DFT results

Compound, Space group, Method, Crystallographic density D_x [g/cm3], Mean nearest-neighbour (NN) spacing [Å], Length of lattice vector a [Å], Unit-cell edge length b [Å], Cell length c [Å], Angle β between the conventional lattice vectors a and c [°]
monoclinic CdZnMg4O6, C2/m, r2SCAN, 5.119, 2.111, 15.89, 3.038, 5.282, 109.2